First-principles data

tetragonal Bi2OSe2 (space group P4/nmm) was studied in r2SCAN+rVV10, where its electron mass (in the ab plane) equals 0.14 m_e.

monoclinic CsHSeO4 (space group P21/c) was studied in r2SCAN, where its electron mass (at 3° from c) equals 0.59 m_e and its electron mass (across that direction) equals 0.63 m_e.